Calculated properties

a mean-field microkinetic model on rev-vdW-DF2 (worse than guessing on published processes) predicts that the thermal MoSi2 ALD cycle MoO2Br2/purge/Si3H8/purge on Si-terminated hex-MoSi2(10-11) (doses: 10 Pa for 2 s then 100 Pa for 10 s, with 5 s purges) (remark: this model missed its lab check; some by-products' volatility is assumed; saturation is unsure, as dense layers rebuild the surface; no growth of MoSi2, with solid SiO2 favoured; that may be false, as this functional puts deposition too far uphill) has a net Mo growth per cycle (100 °C) of 0.00 atoms/nm², a net Si growth per cycle (100 °C) of 0.00 atoms/nm², a net Mo growth per cycle (200 °C) of 0.00 atoms/nm², a net Si growth per cycle (200 °C) of 0.00 atoms/nm², a net Mo growth per cycle (300 °C) of 0.00 atoms/nm² and a net Si growth per cycle (300 °C) of 0.00 atoms/nm².